## Ba6ZrSe6S2 (space group I4/mmm)
revTPSS results
remark: doubtful: it includes the strain energy of another functional's geometry
formation energy: -2.03 eV atom⁻¹

## BaSrHgP2 (space group Cmc2_1)
PBE0 results
remark: without LO-TO splitting
highest phonon wavenumber at q = 0 (without LO–TO splitting): 256 cm-1

## Au5Ge (space group P-1)
DFT (PBEsol) results
remark: doubtful: the k-mesh, or the interpolation on it, may be too coarse
lattice parameter a: 3.958 Å
cell parameter along the b axis: 5.056 Å
unit cell dimension c: 5.925 Å

## ZrV2S5Se (space group Cm)
rVV10 results
lowest zone-centre optic mode frequency (negative when imaginary): 60.84 cm-1

## ScPtPd2 (space group P4/mmm)
AM05 results
volume per atom: 15.3 A^3/atom

## NaLi2MoF6 (space group R-3), -1.5% uniaxial strain along [0001]
DFT (PBEsol) results
theoretical E_g: 1.95 eV

## MgYPdAg (space group F-43m)
r2SCAN meta-GGA results
density: 6.798 g cm⁻³
mean distance to the closest neighbouring atom: 2.962 Å
lattice parameter a: 6.840 Å
mean Ag-site bond distance (CN = 8): 2.962 Å

## ordered Cd0.2Zn0.8Se0.2Te0.8 (space group Imm2)
MACE-MPA-0 (machine-learned potential) results
arithmetic mean of the Voigt and Reuss shear moduli: 19.51 GPa
E_Hill: 51.11 GPa
Poisson's ratio ν_H in the Hill approximation: 0.310
polycrystalline longitudinal sound velocity: 3.630 km/s
polycrystalline transverse sound velocity: 1.905 km/s
Debye temperature Θ_D from the average sound velocity: 204.7 K

## TiIrRhSn (space group I-4m2)
r2SCAN+rVV10 results
remark: doubtful: the average over energy may be far from the value at the Fermi level itself, and can even change the other way
density of states within about 0.2 eV of the Fermi energy: 0.311 states/eV per atom
average Fermi velocity: 2.723 10⁵ m/s

## MgCd7Te8 (space group P3m1)
GW (G₀W₀@r2SCAN) results
theoretical E_g: 1.94 eV

## TiNb3C2P2 (space group P3m1)
BEEF-vdW results
remark: doubtful: it includes the strain energy of another functional's geometry
formation energy: -0.89 eV atom⁻¹

## MgCN2 (space group P63/mmc), -3.6% uniaxial strain along [1-100]
SevenNet-l3i5 (machine-learned potential) results
volume per atom: 11.0 A^3/atom

## PbSnSSe (space group P2/m), -0.5% uniaxial strain along [100]
GAM results
remark: without LO-TO splitting
highest phonon wavenumber at q = 0 (without LO–TO splitting): 185 cm-1

## CaInN (space group P4/nmm)
HSE12s results
density of states within about 0.2 eV of the Fermi energy: 0.100 states/eV per atom

## ordered Hg0.375Cd0.625S0.625Se0.375 (space group P3m1)
Stillinger-Weber (force field) results
volume per atom: 26.0 A^3/atom

## Co2NiSi3P6 (space group C2), +2.4% biaxial strain in the (010) plane
r2SCAN meta-GGA results
density of states within about 0.4 eV of the Fermi energy: 0.474 states/eV per atom
E(ε) − E(0): 8.776 meV per atom
mean in-plane normal stress in the tension-positive convention: 3.607 GPa

## AgAuBr2Cl2 (space group P-1), -3% biaxial strain in the (001) plane
PET-MAD-S 1.6+D3(BJ) (machine-learned potential) results
volume per atom: 25.3 A^3/atom

## Cu2SiS3 (space group Imm2), -1.5% biaxial strain in the (010) plane
DFT (PBEsol) results
E(ε) − E(0): 4.063 meV per atom
mean in-plane normal stress in the tension-positive convention: -2.571 GPa

## CsSrSb2As2 (space group Pm)
LDA+U results
density of states within about 0.2 eV of the Fermi energy: 0.336 states/eV per atom

## ordered Hf0.5Zr0.5GeO4 (space group I-4m2), +3% biaxial strain in the (100) plane
DFT (PBEsol) results
volume per atom: 12.2 A^3/atom

## MnSiAl (space group P4_2/mmc)
HSE06 hybrid DFT results
theoretical E_g: 0.00 eV

## Zr6IrPd (space group I4/mmm)
PET-OMat-S (machine-learned potential) results
lowest zone-centre optic mode frequency (negative when imaginary): 59.94 cm-1

## SrCu2 (space group Fd-3m)
PET-MAD-S 1.6 (machine-learned potential) results
compression modulus: 55 GPa

## LaAl (space group P2_1/m)
r2SCAN meta-GGA results
density of states within about 0.4 eV of the Fermi energy: 1.008 states/eV per atom
largest normal-mode wavenumber at the simulation cell's Brillouin-zone center: 320.0 cm-1

## C2H3AgClN (space group P2_1/m)
GW (G₀W₀@r2SCAN) results
theoretical E_g^dir: 5.710 eV

## CuSiSbS (space group R3m)
HSE06 hybrid DFT results
remark: doubtful: it includes the strain energy of another functional's geometry
formation energy: -0.25 eV atom⁻¹

## SrMgAgSn2 (space group I-4m2), -1.5% uniaxial strain along [001]
r2SCAN meta-GGA results
density of states within about 0.2 eV of the Fermi energy: 0.216 states/eV per atom
E(ε) − E(0): 1.687 meV per atom
uniaxial stress σ (positive in tension): -1.260 GPa

## InGaAl4P2As4 (space group Cm)
LC-ωPBE results
theoretical E_g: 6.47 eV

## CdNbPt2 (space group P4/mmm)
DFT (PBEsol) results
volume per atom: 16.3 A^3/atom

## ordered Pb2PI0.5Br0.5 (space group P2/m)
r2SCAN meta-GGA results
lowest zone-centre optic mode frequency (negative when imaginary): 27.89 cm-1

## Zr3Ti3Al2Si (space group P-62m), on the lattice of Zr3Ti3Sn2Si
DFT-LDA results
density of states within about 0.2 eV of the Fermi energy: 1.231 states/eV per atom

## NiAu (space group R-3m)
DFT-LDA results
density of states within about 0.4 eV of the Fermi energy: 1.405 states/eV per atom
DOS spin polarization near E_F: -43.86 %
largest atomic spin magnetic moment: 0.401 μB